{"compound": "SiMe2Cl2 adsorbed on bare Si(100), with buckled dimers (p(2×2))", "system": "molecular adsorbate, areal density 0.85 nm⁻²", "method": "ωB97M-V//r²SCAN+rVV10", "remark": "the same calculation in r2SCAN+rVV10 missed its lab check; at best metastable, as a reacted form is lower in r2SCAN+rVV10", "adsorption energy (negative if bound) [eV]": -0.75}